* one additional O atom incorporated in an amorphous Ta4N matrix, in one cell, at the highest saddle of the easiest endless path, with nearby atoms Ta 2.02, Ta 2.05, Ta 2.08, Ta 2.09 Å away, without zero-point energy: PBEsol on rescaled r²SCAN geometries (remark: not checked against measurements; a most stable site has a host atom moved to another place, and a lower one may have been missed; for H in metallic glasses such barriers are mostly above the measured ones; a learned potential made the glass) activation energy for diffusion 1.61 eV
* H/Ge(001)-(2×1), band of the symmetric Ge-H stretch of GeH2 bonded to two Ge (2 modes per cell) at the reacting site before the step H* + H* → H2(g) (with both atoms from the first of two neighbouring top atoms that aren't dimerised (GeH-H and GeH-H); each site atom also has an outer H), 2.6 nm² supercell: DFT-PBEsol mean harmonic wavenumber weighted by IR intensity 1994 1/cm
* Cu (Fm-3m), adsorbed atomic H on the (100) surface, unreconstructed, with the step along [011], on the vicinal (9 -1 1) surface with terraces 11.4 Å wide, one H per 7.6 Å of step, with H at the step, bonded to 2 Cu of the step's edge and 1 Cu of the step's foot: RPBE on rescaled PBEsol geometries (remark: not checked against measurements) energy relative to the most stable terrace site -0.08 eV
* H/Mo(110) with 4.8 H atoms nm⁻² adsorbed on the originally clean surface, removal of one surface atom as Mo(g), surface unit cell of 0.84 nm²: rev-vdW-DF2//r²SCAN+rVV10 (remark: not checked against measurements; an upper bound) energy of removal at the most favourable site found, using surface ligands where any are needed 8.10 eV
* amorphous In-Ga-Zn oxide (In:Ga:Zn = 3:1:2), O atom (bonded to 1 In and 2 Zn; 2.93 Å from the defect) at interstitial H (charge -1; as a hydroxyl; nearest metals Zn at 2.2 Å, In at 2.4 Å, In at 2.6 Å, In at 2.7 Å and Ga at 3.0 Å): DFT-r2SCAN (remark: not checked against measurements; a learned potential made the glass; metals trap two of the electrons, and in HSE06 such forms are almost never as stable as charge +1; without the cell's charged background, about 0.2 eV higher per unit of positive charge; with the core hole its sign may differ) ΔE_B(O 1s, initial state) with respect to the pristine-film O average -0.46 eV, initial-state chemical shift of the O 1s XPS binding energy from the same atom's defect-free value 0.00 eV
* hydrogen-terminated AlN(000-1) surface, reaction Al(CH3)3(g) + H* → Al(CH3)2* + CH4(g) (exchange with a surface group; the molecule's C atom bonds to the surface group's H atom, and the rest of the molecule stays on the surface) at a surface N atom, H coverage of 3/4 monolayer, surface supercell of 1.00 nm²: HSE06-D3(BJ)//r²SCAN+rVV10 (remark: not checked against measurements) activation energy from the adsorbed state 1.42 eV, E_TS − E(separated reactants) -1.05 eV, E_b,rev referenced to the adsorbed products 1.04 eV
* MFM capacitor at V = 0 (film: Pca21 Hf0.5Zr0.5O2 (111), both electrodes: Ru (0001)), 6 cation planes thick, ordered alloy, hcp Ru strained to fit the film, abrupt single-domain model, polarization counted from cubic fluorite, polarized from bottom to top, with one added H atom just above cation plane 5 from the bottom (by its place in the cubic fluorite), one per 45 Å², neutral cell: LDA on r²SCAN+rVV10 geometries (remark: not checked against measurements) formation energy of the added H (relative to H2 at 0 K, uncorrected) 0.19 eV
* (2×1)-reconstructed Si0.5Ge0.5(100) with each dimer atom capped by a single H, surface Ge atom (bonded to H and 2 Ge, and to C of the adsorbate; 0.1 Å above the adsorbate-free surface's top heavy atom) beside reacted CO (inserted into a surface Ge-Si bond), 0.82 nm⁻² coverage: PBEsol ΔSCF on r²SCAN+rVV10 geometries (remark: one random arrangement of the alloy; a 3p hole stands in for the 3d one; other products may be lower) Ge 3d5/2 core-level binding energy (CLBE, from the surface's pre-adsorption vacuum level, aligned to one measured peak) 33.88 eV, Ge 3d5/2 BE shift from the substrate signal 0.19 eV
* pair of neutral Be and Y atoms in vacuum, for the lowest-energy unrestricted determinant found: scalar-relativistic r²SCAN spin-squared expectation value ⟨S²⟩ at 1.4 Å 0.84, spin-squared expectation value ⟨S²⟩ at 1.5 Å 0.90, spin-squared expectation value ⟨S²⟩ at 1.6 Å 0.92, spin-squared expectation value ⟨S²⟩ at 1.8 Å 0.88, spin-squared expectation value ⟨S²⟩ at 2 Å 3.82, spin-squared expectation value ⟨S²⟩ at 2.2 Å 3.81
* aqueous [CoCl(H2O)5]²⁺, octahedral, singlet: B3LYP-D4/C-PCM with no outer waters Co-Cl distance 2.213 Å, min. Co–water bond length 1.919 Å, longest Co–O(H2O) bond 1.962 Å
* clean (0001) face of Al2O3 in the alpha phase, surface Al atom (bonded to 3 O, and to Cl of the adsorbate; 0.4 Å above the adsorbate-free surface's top heavy atom; one of 3 alike) beside reacted NbCl5 (split into Cl4Nb (on Al and O) and Cl (on Al)), 0.73 nm⁻² coverage: PBEsol ΔSCF on r²SCAN+rVV10 geometries (remark: its lab check passed, but had no case like this; its calibration, in a metal, may not carry over; other products may be lower) Al 2p3/2 core-level binding energy (CLBE, from the surface's pre-adsorption vacuum level, aligned to one measured peak) 78.84 eV
* the Σ7 (321)[-111] symmetric tilt grain boundary in diamond-cubic Si: DFT-HSE06 (remark: not checked against measurements) separation work 2.64 J/m^2
* amorphous SiO2 slab bearing 4.1 OH per square nanometer of surface, band of the Si-O stretch of OH bonded to Si (mixed with the motion of the slab's own bonds; bend of OH bonded to Si; one mode per cell) at the reacting site after the step O-H* + SiHCl3 → O-SiHCl2* + HCl, 1.5 nm² supercell: DFT-PBEsol (remark: such values missed their lab check in r2SCAN+rVV10; one small patch, and a learned potential made the glass; the product may have lower forms; less sure, as it couples to atoms that were held) harmonic vibrational wavenumber ν̃ 941 1/cm
* Σ5 (210)[001] symmetric tilt grain boundary in rock-salt TaC: DFT-PBEsol (remark: not checked against measurements) separation work 3.35 J/m^2
* SiH3(NMe2) adsorbed on chlorinated rutile TiO2(110), with 2.6 terminal Cl and 2.6 bridging Cl per nm², coverage 0.87 per nm², reacted: split into SiC2H8N (on O) and H (on O), 1 Si-H bond opened: HSE06-D3//r²SCAN+rVV10 (remark: not checked against measurements; electrons probably enter the slab's conduction band, so it's sensitive to the cell and method; depends on the slab's thickness; other products may be lower) adsorption energy of the reacted state relative to the gas-phase molecule (negative if exothermic) -1.34 eV
* reaction Co(iPr-dad)* → Co(CH3CH(CH3)NCHCNCH(CH3)CH3)* + H* on Si-terminated CoSi2(111), iPr-dad: 1,4-diisopropyl-1,4-diazabutadiene: harmonic transition-state theory on rev-vdW-DF2 (remark: this method missed its lab check on barriers; the barrier may be too low, as DFT didn't follow the whole path) lg(k_fwd/s⁻¹) at 200 °C 4.3, lg(k_fwd/s⁻¹) at 300 °C 5.9, lg(k_fwd/s⁻¹) at 400 °C 7.0, log10 of the backward rate constant in site⁻¹ s⁻¹ at 300 °C and unit coverages 1.9
* phosphosilicate glass with one P to eight Si (modelled as Si32P4O74), reaction P-O + H2 → P-H + H-O of one molecule with one P-O bond, mean over 3 typical bonds: rev-vdW-DF2 on r²SCAN+rVV10 geometries (remark: the same calculation in r2SCAN+rVV10 missed its lab check on reaction energies; the glass is a bond-switching model) reaction energy relative to the gas-phase molecule and the pristine glass (negative = exothermic) 0.48 eV
* adlayer of dmpd on Ru(10-15), 1.35 nm² cell, dmpd: 2,4-dimethylpentadienyl: rev-vdW-DF2 Φ(θ = 3.0 nm⁻²) 3.53 eV, average net Bader charge on each adsorbate at 3.0 nm^-2 -0.47 e
* gas-phase dissociative electron attachment e⁻ + GaMe2Cl → GaMeCl + CH3⁻: B2GP-PLYP-D3(BJ)//ωB97X-D3(BJ) (remark: not checked against measurements) 0 K thermochemical threshold energy 3.20 eV
* hydrogen interstitial near the heterointerface of an amorphous HfO2 film on amorphous In3GaZn2O8, 0.2 Å into the amorphous HfO2 from interface 1, bonded to 1 O in charge +1 and to 1 In + 1 Zn in charge -1, E_F at the VBM of amorphous In3GaZn2O8, vs. H2 molecules: DFT-r2SCAN (remark: one site in one model; not checked against measurements) ΔE_f, charge state +1 -1.91 eV, ΔE_f, charge state -1 2.02 eV
* hydroxylated m-HfO2(-111) slab with 2.3 singly coordinated and 2.3 bridge-bonded OH groups per nm² of surface, surface Hf atom (bonded to 6 O, and to Ru of the adsorbate; 1.9 Å below the adsorbate-free surface's top heavy atom) beside the adsorbed product of the step O-H* + Ru(EtCp)2 → O-Ru(EtCp)* + EtCpH, 0.76 nm⁻² coverage: r²SCAN ΔSCF on r²SCAN+rVV10 geometries (remark: its lab check passed, but had no case like this; its calibration, in a metal, may not carry over; the product may have lower forms; less sure for a transition metal in a compound) Hf 4f7/2 core-level binding energy (CLBE, from the surface's pre-adsorption vacuum level, aligned to one measured peak) 20.98 eV
* Pt (Fm-3m), Sc_Pt at the unstable stacking fault along the 1/6[11-2] slip path on (111): RPBE on r²SCAN geometries (remark: not checked against measurements) ΔE_seg (site adjacent to the fault plane, nearest position, negative = segregation favored) -0.071 eV, E_seg at the most stable site near the fault, negative for binding -0.111 eV
* tetragonal Hf0.5Zr0.5O2 (P42/nmc), on a (101) polar-phase template at -3% epitaxial strain, in its own energetically favored orientation, one Hf16Zr16O64 quasirandom configuration: DFT-PBEsol (remark: not checked against measurements) shortest pseudocubic lattice parameter 4.883 Å, b_pc (a_pc ≤ b_pc ≤ c_pc) 5.098 Å, longest pseudocubic lattice constant 5.208 Å
* 3C-SiC (F-43m), chlorine substituting for carbon: DD-RSH-CAM ZPL energy for hole capture by the +2 charge state 1.48 eV, d_FC (hole capture, initial charge state +2) 0.12 eV, PL band maximum ħω_max for radiative capture of a VBM hole in charge state +2 1.36 eV, emission FWHM at room temperature for hole capture in charge state +2 0.18 eV
* (312) twin in NiSi (MnP prototype): DFT-r2SCAN (remark: a lower structure may exist) r_void,max (void center to nearest nucleus) 2.18 Å
* gaseous GeH3(NMe2), name: (dimethylamino)germane: ωB97M-V without VV10//ωB97X-D3(BJ) (remark: not checked against measurements) mean static electronic polarizability volume α′ 10.2 Å3
* reaction OsCl4(g) + e⁻ → OsCl3(g) + Cl⁻(g): B2GP-PLYP-D3(BJ)//ωB97X-D3(BJ) (remark: not checked against measurements; a ground state's spin is unsure) 0 K thermochemical threshold energy -0.72 eV
* amorphous InGaZnO4 of low density (5.24 g/cm³), O atom (bonded to 2 In and 1 Ga; 3.66 Å from the defect) at an O vacancy holding two H (charge +2; as one H on metal and a hydroxyl; the missing O was bonded to 2 Ga and 1 Zn; nearest metals Ga at 1.9 Å, Ga at 1.9 Å, Zn at 2.6 Å, In at 3.6 Å and Ga at 3.8 Å): LAK on r²SCAN geometries (remark: such values missed their lab check; a learned potential made the glass) ¹⁷O quadrupole coupling C_Q (eQV_zz/h) 5.02 MHz
* the aqueous reaction H2O2 + Zr(OH)3(OSi(OH)3) → Zr(OH)3(OOH) + Si(OH)4, undissociated molecules at 1 mol/L in pure water, no explicit solvent: LC-ωPBE-D3(BJ)/SMD//B3LYP-D4 (remark: checked against only a few measurements) ΔG_rxn at 25 °C 16.0 kJ/mol
* gaseous SnH2(SiH3), name: dihydrido(silyl)tin: ωB97X-D3(BJ) Hirshfeld atomic charge of Sn 0.19 e, q_Hirshfeld of each terminal H on the central Sn -0.09 e, Hirshfeld charge of the silyl group -0.02 e, Hirshfeld spin on Sn 0.79, Hirshfeld spin population on each terminal H atom bonded to the central Sn 0.04, SiH3 group spin population (Hirshfeld) 0.12
* a-In-Zn-O (cation ratio In:Zn = 2:1), O atom (bonded to 4 In; 2.88 Å from the defect) at an O vacancy (charge 0; the missing O was bonded to 3 In; nearest metals In at 1.7 Å, In at 1.8 Å, In at 2.8 Å, In at 3.3 Å and In at 3.7 Å): DFT-r2SCAN (remark: not checked against measurements; a learned potential made the glass; with the core hole its sign may differ) ΔE_B(O 1s, initial state) with respect to the pristine-film O average 0.64 eV, initial-state chemical shift of the O 1s XPS binding energy from the same atom's defect-free value -0.10 eV
* O/Ta(110) (single adatom): r²SCAN+rVV10 nearest Ta neighbor distance at the minimum-energy binding site 2.03 Å, adatom z coordinate at its ground-state site, with the clean surface's topmost atom at z = 0 1.12 Å, atoms-in-molecules (AIM) charge at the lowest-energy site -1.27 e, abs(μ_spin) on the adatom (Hirshfeld, lowest site) 0.00 μ_B